Relaxed structures from a DFT study of these cases:
- H2 adsorbed on wurtzite CoO(0001) with 5.7 bridging OH per nm² (a model of cobalt's native oxide), carrying the product of O-H* + Mo(NtBu)2(NMe2)2 → O-Mo(NtBu)2(NMe2)* + HNMe2
- the reaction Mo(NtBu)2(NMe2)* + H2 → MoH(NtBu)(NHtBu)(NMe2)* on wurtzite CoO(0001) with 5.7 bridging OH per nm² (a model of cobalt's native oxide), carrying the product of O-H* + Mo(NtBu)2(NMe2)2 → O-Mo(NtBu)2(NMe2)* + HNMe2
- the reaction Mo(NtBu)2(NMe2)* + H2 → MoH(NtBu)2* + HNMe2 on wurtzite CoO(0001) with 5.7 bridging OH per nm² (a model of cobalt's native oxide), carrying the product of O-H* + Mo(NtBu)2(NMe2)2 → O-Mo(NtBu)2(NMe2)* + HNMe2

They can include metastable forms and reference structures, such as a clean host or a free molecule. Learned potentials proposed many of the starting structures, and made any amorphous part.

A slab (C10Co48H39MoN3O56), relaxed in r2SCAN+rVV10 with the first 40 atoms held:
157
Lattice="12.7368 0 0 -6.3684 11.0304 0 0 0 30" pbc="T T F"
H 1.754 0.906 6.001
H 8.122 0.905 6.001
H 0.161 3.662 6
H 6.529 3.664 6.001
H -1.429 6.42 6.001
H 4.937 6.42 6.001
H -3.023 9.176 6.001
H 3.343 9.178 6.001
O 1.616 0.842 6.953
O 7.983 0.842 6.953
O 4.662 0.851 7.036
O 11.029 0.853 7.035
O 0.023 3.598 6.952
O 3.07 3.609 7.035
O 6.391 3.6 6.953
O 9.437 3.61 7.036
O -1.568 6.356 6.953
O 1.477 6.366 7.036
O 4.799 6.357 6.953
O 7.845 6.368 7.035
O -3.161 9.113 6.953
O -0.115 9.124 7.035
O 3.206 9.114 6.953
O 6.253 9.126 7.036
Co -0.131 1.685 7.573
Co 6.238 1.686 7.574
Co -1.722 4.443 7.574
Co 4.645 4.444 7.574
Co -3.314 7.199 7.574
Co 3.053 7.201 7.574
Co -4.906 9.958 7.574
Co 1.46 9.959 7.574
Co 3.228 1.888 7.74
Co 9.595 1.89 7.74
Co 1.635 4.645 7.739
Co 8.002 4.647 7.74
Co 0.044 7.403 7.741
Co 6.411 7.405 7.74
Co -1.55 10.16 7.74
Co 4.818 10.162 7.739
O 6.338 1.77 9.511
O -0.089 1.92 9.521
O 4.713 4.531 9.518
O -1.695 4.642 9.54
O 3.247 7.34 9.479
O -3.2 7.361 9.543
O 1.583 10.034 9.51
O -4.834 10.163 9.51
O 3.235 1.806 9.703
O 9.531 1.903 9.698
O 1.607 4.51 9.685
O 7.917 4.666 9.698
O 0.005 7.302 9.702
O 6.403 7.438 9.702
O -1.536 10.067 9.698
O 4.798 10.207 9.702
Co 7.941 0.855 10.115
Co 1.512 0.988 10.118
Co 6.321 3.62 10.121
Co 4.812 6.38 10.119
Co -3.244 9.226 10.128
Co 3.207 9.167 10.139
Co -0.108 3.746 10.222
Co 1.676 6.397 10.192
Co -1.649 6.441 10.299
Co 4.811 0.873 10.387
Co 11.129 1.019 10.398
Co 3.194 3.636 10.423
Co 9.5 3.748 10.385
Co 7.974 6.51 10.4
Co 0.054 9.148 10.373
Co 6.376 9.284 10.395
O 8.003 0.635 12.016
O 1.415 1.067 12.032
O 6.377 3.386 12.021
O 4.958 6.168 12.012
O 3.309 8.975 12.038
O -3.345 9.299 12.044
O -0.179 3.933 12.148
O 1.893 6.35 12.103
O -1.601 6.473 12.279
O 4.84 0.762 12.378
O 11.073 1.104 12.397
O 3.227 3.554 12.424
O 9.401 3.783 12.375
O 7.962 6.561 12.404
O 0.128 9.064 12.366
O 6.32 9.344 12.393
Co 6.512 1.633 12.819
Co -0.024 2.107 12.809
Co 4.915 4.415 12.836
Co 7.694 4.639 12.831
Co 0.207 7.154 12.758
Co 3.48 7.205 12.785
Co -4.796 10.327 12.835
Co 3.122 1.66 12.893
Co 9.31 1.869 12.852
Co 6.251 7.424 12.861
Co -3.143 7.541 12.864
Co -1.609 9.894 12.862
Co 1.805 9.936 12.851
Co 4.618 10.217 12.873
Co 1.571 4.592 12.987
Co -1.723 4.687 13.049
O 2.527 0.33 14.244
O 0.934 3.031 14.248
O 4.812 7.475 14.242
O -2.224 8.626 14.235
O 7.855 1.903 14.253
O 6.287 4.7 14.257
O 0.733 6.016 14.294
O 3.179 10.268 14.258
H 1.5 2.497 14.815
H 7.668 2.659 14.821
H 6.135 5.488 14.793
H 4.659 8.235 14.815
H -3.235 10.866 14.807
H 3.015 11.012 14.847
H -1.661 8.168 14.887
H 9.991 2.562 15.123
H 8.67 4.567 15.074
N -1.949 4.526 15.168
H -3.296 6.167 15.201
H -0.98 2.665 15.381
C 9.493 5.128 15.534
C 10.797 3.121 15.617
Mo -0.291 5.613 15.771
H -0.658 9.785 16.103
H 2.685 3.124 16.392
N -0.954 7.139 16.385
H 9.344 5.108 16.62
H -2.967 8.841 16.636
H 10.626 3.066 16.699
H 3.17 5.492 16.922
H 0.775 9.105 16.887
N 0.616 4.778 17.004
C -0.275 9.365 17.036
H 1.366 2.251 17.203
C 2.18 2.964 17.347
C -1.079 8.122 17.442
C -2.565 8.479 17.585
H -0.341 10.131 17.811
C 1.644 4.296 17.891
C 2.785 5.32 17.929
H -3.138 7.602 17.891
H 2.9 2.535 18.047
H 2.438 6.271 18.334
H -2.692 9.256 18.342
H 3.599 4.951 18.558
H 0.503 7.314 18.678
C -0.554 7.567 18.765
H -1.099 6.661 19.039
H 0.238 3.367 19.252
C 1.055 4.089 19.29
H -0.673 8.304 19.562
H 0.668 5.029 19.684
H 1.82 3.713 19.972

A slab (C10Co48H39MoN3O56), relaxed in r2SCAN+rVV10 with the first 40 atoms held:
157
Lattice="12.7368 0 0 -6.3684 11.0304 0 0 0 30" pbc="T T F"
H 1.754 0.906 6.001
H 8.122 0.905 6.001
H 0.161 3.662 6
H 6.529 3.664 6.001
H -1.429 6.42 6.001
H 4.937 6.42 6.001
H -3.023 9.176 6.001
H 3.343 9.178 6.001
O 1.616 0.842 6.953
O 7.983 0.842 6.953
O 4.662 0.851 7.036
O 11.029 0.853 7.035
O 0.023 3.598 6.952
O 3.07 3.609 7.035
O 6.391 3.6 6.953
O 9.437 3.61 7.036
O -1.568 6.356 6.953
O 1.477 6.366 7.036
O 4.799 6.357 6.953
O 7.845 6.368 7.035
O -3.161 9.113 6.953
O -0.115 9.124 7.035
O 3.206 9.114 6.953
O 6.253 9.126 7.036
Co -0.131 1.685 7.573
Co 6.238 1.686 7.574
Co -1.722 4.443 7.574
Co 4.645 4.444 7.574
Co -3.314 7.199 7.574
Co 3.053 7.201 7.574
Co -4.906 9.958 7.574
Co 1.46 9.959 7.574
Co 3.228 1.888 7.74
Co 9.595 1.89 7.74
Co 1.635 4.645 7.739
Co 8.002 4.647 7.74
Co 0.044 7.403 7.741
Co 6.411 7.405 7.74
Co -1.55 10.16 7.74
Co 4.818 10.162 7.739
O 6.343 1.766 9.511
O -0.089 1.918 9.521
O 4.717 4.526 9.517
O -1.691 4.64 9.542
O 3.249 7.334 9.479
O -3.2 7.358 9.542
O 1.586 10.03 9.51
O -4.833 10.158 9.508
O 3.239 1.801 9.701
O 9.532 1.902 9.698
O 1.605 4.501 9.686
O 7.921 4.664 9.699
O 0.011 7.299 9.702
O 6.403 7.435 9.702
O -1.532 10.061 9.697
O 4.798 10.203 9.702
Co 7.945 0.85 10.118
Co 1.513 0.984 10.112
Co 6.326 3.616 10.122
Co 4.814 6.374 10.121
Co -3.242 9.223 10.125
Co 3.208 9.161 10.14
Co -0.109 3.741 10.235
Co 1.679 6.389 10.192
Co -1.646 6.44 10.295
Co 4.816 0.868 10.385
Co 11.129 1.016 10.397
Co 3.197 3.631 10.418
Co 9.504 3.747 10.387
Co 7.975 6.507 10.401
Co 0.057 9.144 10.376
Co 6.376 9.281 10.396
O 8.008 0.63 12.019
O 1.418 1.061 12.023
O 6.382 3.383 12.021
O 4.961 6.161 12.013
O 3.306 8.965 12.039
O -3.345 9.299 12.039
O 1.898 6.332 12.102
O -0.19 3.923 12.164
O -1.599 6.484 12.273
O 4.849 0.753 12.375
O 11.069 1.094 12.395
O 3.234 3.545 12.418
O 9.404 3.784 12.378
O 7.963 6.558 12.404
O 0.128 9.057 12.37
O 6.32 9.339 12.393
Co 0.216 7.145 12.747
Co 6.518 1.629 12.822
Co -0.028 2.092 12.808
Co 4.919 4.409 12.838
Co 7.696 4.637 12.835
Co 3.48 7.195 12.785
Co -4.797 10.325 12.833
Co 3.132 1.649 12.874
Co 9.312 1.868 12.853
Co 6.251 7.419 12.863
Co -3.146 7.545 12.866
Co -1.61 9.887 12.866
Co 1.805 9.93 12.855
Co 4.616 10.208 12.873
Co 1.573 4.564 12.983
Co -1.73 4.706 13.055
O 2.527 0.332 14.24
O 0.969 2.974 14.247
O 4.811 7.472 14.241
O -2.249 8.638 14.241
O 7.859 1.906 14.254
O 6.288 4.692 14.259
O 0.722 5.979 14.276
O 3.179 10.258 14.262
H 1.564 2.387 14.73
H 7.671 2.664 14.819
H 6.132 5.475 14.802
H 4.657 8.232 14.814
H -3.239 10.863 14.803
H -1.683 8.19 14.904
H 3.019 11.003 14.851
H 9.974 2.631 15.127
H 8.649 4.645 15.093
N -1.969 4.596 15.175
H -3.308 6.242 15.217
H -0.995 2.736 15.375
C 9.479 5.202 15.548
C 10.783 3.19 15.619
Mo -0.301 5.671 15.77
H 2.8 3.887 15.857
H -0.699 9.904 15.97
N -0.887 7.248 16.349
H 0.844 9.254 16.542
H 9.336 5.18 16.635
H 10.621 3.128 16.702
H 1.089 2.218 16.811
H 3.201 5.344 16.771
H -2.881 8.916 16.806
C -0.175 9.505 16.842
C 2.938 4.287 16.863
N 0.58 4.804 16.998
H 3.768 3.761 17.341
C -0.893 8.26 17.387
H -0.133 10.285 17.606
C 1.653 4.126 17.685
C -2.356 8.595 17.707
C 1.272 2.644 17.798
H -2.866 7.719 18.112
H 2.078 2.086 18.278
H 0.365 2.53 18.395
H 0.867 7.554 18.42
H -2.405 9.397 18.448
C -0.181 7.761 18.641
H 2.152 5.759 19.025
H -0.638 6.838 19.002
C 1.844 4.715 19.084
H -0.229 8.512 19.432
H 2.616 4.158 19.62
H 0.915 4.659 19.654

A slab (C8Co48H34MoN2O56), relaxed in r2SCAN+rVV10 with the first 40 atoms held:
149
Lattice="12.7368 0 0 -6.3684 11.0304 0 0 0 30" pbc="T T F"
H 1.754 0.906 6.001
H 8.122 0.905 6.001
H 0.161 3.662 6
H 6.529 3.664 6.001
H -1.429 6.42 6.001
H 4.937 6.42 6.001
H -3.023 9.176 6.001
H 3.343 9.178 6.001
O 1.616 0.842 6.953
O 7.983 0.842 6.953
O 4.662 0.851 7.036
O 11.029 0.853 7.035
O 0.023 3.598 6.952
O 3.07 3.609 7.035
O 6.391 3.6 6.953
O 9.437 3.61 7.036
O -1.568 6.356 6.953
O 1.477 6.366 7.036
O 4.799 6.357 6.953
O 7.845 6.368 7.035
O -3.161 9.113 6.953
O -0.115 9.124 7.035
O 3.206 9.114 6.953
O 6.253 9.126 7.036
Co -0.131 1.685 7.573
Co 6.238 1.686 7.574
Co -1.722 4.443 7.574
Co 4.645 4.444 7.574
Co -3.314 7.199 7.574
Co 3.053 7.201 7.574
Co -4.906 9.958 7.574
Co 1.46 9.959 7.574
Co 3.228 1.888 7.74
Co 9.595 1.89 7.74
Co 1.635 4.645 7.739
Co 8.002 4.647 7.74
Co 0.044 7.403 7.741
Co 6.411 7.405 7.74
Co -1.55 10.16 7.74
Co 4.818 10.162 7.739
O 6.347 1.782 9.514
O -0.084 1.893 9.508
O 4.741 4.532 9.52
O -1.671 4.655 9.518
O 3.181 7.296 9.509
O -3.258 7.409 9.516
O 1.58 10.057 9.512
O -4.855 10.169 9.508
O 3.25 1.811 9.705
O 9.536 1.923 9.701
O 1.654 4.548 9.698
O 7.945 4.677 9.703
O 0.061 7.309 9.709
O 6.365 7.432 9.703
O -1.531 10.076 9.702
O 4.772 10.19 9.699
Co 7.948 0.873 10.137
Co 1.527 0.99 10.119
Co 6.35 3.629 10.134
Co -0.062 3.738 10.131
Co 4.777 6.377 10.139
Co -1.664 6.5 10.147
Co 3.182 9.141 10.128
Co -3.253 9.261 10.132
Co 4.827 0.883 10.401
Co 11.123 1.008 10.38
Co 3.225 3.64 10.435
Co 9.53 3.768 10.389
Co 1.663 6.383 10.379
Co 7.949 6.525 10.397
Co 0.057 9.157 10.377
Co 6.358 9.281 10.39
O 8.031 0.67 12.04
O 1.443 1.072 12.029
O 6.437 3.43 12.037
O -0.147 3.809 12.042
O 4.882 6.184 12.043
O 3.274 8.946 12.03
O -3.342 9.352 12.043
O -1.738 6.595 12.082
O 4.888 0.795 12.398
O 11.064 1.067 12.372
O 3.256 3.569 12.434
O 9.492 3.834 12.395
O 1.764 6.307 12.359
O 7.92 6.59 12.397
O 0.123 9.084 12.377
O 6.319 9.346 12.387
Co -0.044 2.032 12.823
Co -1.609 4.8 12.786
Co 0.037 7.188 12.779
Co 3.41 7.202 12.847
Co 1.807 9.955 12.847
Co -4.805 10.342 12.847
Co 3.154 1.664 12.883
Co 6.56 1.685 12.856
Co 9.359 1.912 12.867
Co 4.956 4.429 12.857
Co 7.771 4.673 12.866
Co 6.203 7.43 12.87
Co -3.212 7.592 12.873
Co -1.613 9.925 12.879
Co 4.604 10.185 12.856
Co 1.506 4.442 13.04
O -0.272 5.682 14.075
O 2.526 0.356 14.247
O -2.26 8.653 14.238
O 7.942 1.989 14.26
O 0.922 2.958 14.257
O 6.36 4.738 14.257
O 4.778 7.531 14.261
O 3.193 10.256 14.257
H 1.487 2.394 14.798
H 7.808 2.752 14.833
H 6.231 5.496 14.838
H 4.637 8.31 14.812
H -3.253 10.887 14.824
H 3.059 11.017 14.834
H -1.695 8.255 14.929
H 3.088 3.92 15.284
H -0.396 10.133 15.331
H 3.748 5.57 15.417
H 1.246 9.573 15.708
Mo -0.108 5.974 15.924
C 3.546 4.644 15.963
C 0.307 9.922 16.143
H 4.501 4.236 16.304
N -0.507 7.645 16.355
N 1.352 5.397 16.667
H 0.498 10.856 16.676
H -2.332 9.485 16.834
H -1.247 5.137 16.896
C -0.267 8.866 17.096
C 2.619 4.919 17.152
H 1.869 2.887 17.251
H 3.472 6.871 17.535
C -1.62 9.334 17.647
C 2.338 3.617 17.912
H 1.677 8.298 17.85
C 3.266 5.949 18.08
C 0.713 8.622 18.242
H -1.495 10.274 18.188
H 3.274 3.202 18.292
H -2.03 8.587 18.327
H 4.212 5.56 18.463
H 1.666 3.803 18.75
H 0.861 9.537 18.819
H 2.612 6.176 18.921
H 0.332 7.844 18.906
